Calculated properties

1. 4H-carborundum, substitutional aluminum on the silicon site paired with substitutional oxygen on the carbon site, 4H polytype, charge 0, spin 1/2, on the hexagonal site of C and the quasi-cubic site of Si, about C1 symmetry, nucleus: C with 4 Si at 1.85 to 1.88 Å, 1.85 Å from the atom with the most spin: r2SCAN on HSE06 geometries (remark: in a test radical the isotropic part was over 25% off the all-electron value) isotropic ¹³C hyperfine coupling a 6.87 MHz, axial ¹³C hyperfine coupling b (A∥ = a + 2b) 3.73 MHz